Computed values

According to PBEsol, the tetragonal (P42/nmc) phase of Hf₀.₅Zr₀.₅O₂ doped with Al on 6.25% of cation sites, with 1.56% of the O sites vacant for charge compensation (zero pressure, one Hf₁₅Zr₁₅Al₂O₆₃ SQS) (remark: the same calculation in r2SCAN+rVV10 missed its lab check; the cell is held, and may deform if free; linear only in small fields; functionals disagree widely) has a one third of the trace of the static dielectric tensor at fixed strain of 50.3, a minimum principal static dielectric constant (clamped, constant strain) of 20.2, an intermediate principal value of the clamped static dielectric tensor of 51.2 and a highest principal component of the static clamped-strain permittivity of 79.5.
At the r2SCAN+rVV10 level, Pca2₁ Hf₀.₅Zr₀.₅O₂ with 12.5% Yb on cation sites, compensated by vacancies on 3.12% of O sites (zero pressure, one Hf₁₄Zr₁₄Yb₄O₆₂ SQS) shows a one third of the trace of the static dielectric tensor at fixed strain of 24.1, a clamped static relative permittivity along a (long axis) of 20.2, a strain-clamped static dielectric constant ε_bb of 23.9 and an ε_c at fixed strain (static, polar axis) of 28.2.
At the r2SCAN level, Pca2₁ ZrO₂ with 6.25% Gd on cation sites, compensated by vacancies on 1.56% of O sites (zero pressure, one Zr₃₀Gd₂O₆₃ SQS) shows a one third of the trace of the static dielectric tensor at fixed strain of 27.2, a clamped static relative permittivity along a (long axis) of 21.7, a strain-clamped static dielectric constant ε_bb of 28.0 and an ε_c at fixed strain (static, polar axis) of 31.9.
According to LDA, a (110)-oriented TiO₂/SnO₂ superlattice in the rutile structure (single-domain P2/m phase at 0 K, repeating sequence of 2 and 1 cation layers, strain clamped at the stress-free state, undistorted rutile axes with a ≤ b) (remark: the same calculation in r2SCAN+rVV10 missed its lab check; the rutile cell can't hold a distortion that may lower it; undoped rutile TiO2 comes out much too soft) has a Tr(ε_static)/3 of 161, a static permittivity ε_⊥ perpendicular to the layers of 34.2, a static relative permittivity along the a axis of 31.5, a zero-frequency dielectric constant for E ∥ b of 29.7 and a c-axis static dielectric constant of 420.